Calculated properties

RhPdO2 (space group R-3m) was studied in r2SCAN meta-GGA, where its V/N equals 12.0 A^3/atom.